First-principles data

r²SCAN+D3(BJ) run on Nb2Mo2O11 in R-3m, V substituting for Mo, 1 in 4 finished: substitution energy E_sub = 1.2 eV
r²SCAN run on NbSnTi2 in P42/mmc, germanium incorporated on the tin sublattice, 1 in 8 finished: substitution energy E_sub = -0.4 eV